amorphous Ga-Zn-O with Ga:Zn = 1:2, 9 O atoms (those within 4 Å of the defect) at interstitial H (charge -1; as H on metal; nearest metals Ga at 1.6 Å, Zn at 1.7 Å, Zn at 2.8 Å, Ga at 3.1 Å and Zn at 3.4 Å); DFT (r2SCAN) (remark: not checked against measurements; a learned potential made the glass; usually not the lowest form at this charge; includes a lasting rearrangement of the glass; without the cell's charged background, about 0.2 eV higher per unit of positive charge); mean initial-state O 1s binding-energy shift (relative to the same atoms without the defect) -0.20 eV